| Crystal | Case | Functional | Remark | Initial-state Ga 1s core-level binding energy shift relative to the Ga average in the defect-free film [eV] | Ga 1s binding energy shift in the initial-state approximation, relative to the same atom without the defect [eV] |
|---|---|---|---|---|---|
| low-density amorphous InGaZnO4 (5.53 g/cm³) | Ga atom (bonded to 4 O; 3.48 Å from the defect) at interstitial H (charge -1; as a hydroxyl; nearest metals Zn at 2.3 Å, In at 2.5 Å, In at 2.6 Å, In at 3.0 Å and Ga at 3.5 Å) | r2SCAN meta-GGA | not checked against measurements; a learned potential made the glass; metals trap two of the electrons, and in HSE06 such forms are almost never as stable as charge +1; includes a lasting rearrangement of the glass; without the cell's charged background, about 0.2 eV higher per unit of positive charge; with the core hole its sign may differ | 0.15 | -0.07 |